Computed values

compound  space group  theory  result  measured
Mg4O3(OH)2  P-3m1  vdW-DF3-opt2  volume 8.7 Å3/atom  -
Li4AuCl5  P-1  r²SCANh  computed direct gap Eg^dir 3.74 eV; computed energy gap including spin-orbit interaction 3.52 eV; D_calc 3.52 g/cm3; formation energy ΔEcp relative to the most competing phases 31 meV atom⁻¹  -
C7H12N2Cl2  Cmcm  r²SCAN+D4  E_f -0.17 eV/atom  -
PbMg2Cl6  P-31m  r²SCAN+rVV10  D_calc 3.40 g/cm3; formation energy ΔEcp relative to the most competing phases 64 meV atom⁻¹; cohesive energy of the solid 3.53 eV/atom  -
YMoF6  Fm-3m  r2SCAN meta-GGA  magnetization M 0.00 μB/atom  -
orthorhombic AgInS2  -  r²SCAN+rVV10  D_calc 4.91 g/cm3; formation energy ΔEcp relative to the most competing phases -9 meV atom⁻¹; cohesive energy of the solid 3.54 eV/atom  AgInS2 (chalcopyrite, I-42d): density = 5 g/cm³ (X-ray)
Rb2Te3  Cmc21  HSE06 hybrid DFT  computed direct gap Eg^dir 1.20 eV  -
CoVO(PO4)  C2/c  r²SCAN+U  D_calc 4.15 g/cm3  -
KIr2P2  I4/mmm  r2SCAN meta-GGA  volume 20.3 Å3/atom  -
CsCdAs  P63/mmc  a fit to the RPA's screening (on r²SCAN's bands)  screening parameter μ 1.10 Å⁻¹  -
RbNaCrO4  P63  r²SCAN+rVV10  D_calc 2.97 g/cm3; formation energy ΔEcp relative to the most competing phases 49 meV atom⁻¹; cohesive energy of the solid 4.54 eV/atom  -
NbS4  C2  HSEsol  volume 25.1 Å3/atom  -
Ba4Bi2O9  P321  DFT (PBE)  volume 18.5 Å3/atom  -
NaRh4As2Te  P4/mmm  r2SCAN meta-GGA  shear modulus G 44 GPa; modulus of elasticity in tension 117 GPa  -
Ca2Mg17  R-3m  r2SCAN meta-GGA  D_calc 1.73 g/cm3; formation energy ΔEcp relative to the most competing phases 14 meV atom⁻¹; cohesive energy of the solid 1.78 eV/atom; density of states at the Fermi level 0.44 per eV per atom  -
RbPt2B2  Fddd  r2SCAN meta-GGA  magnetization M 0.00 μB/atom  -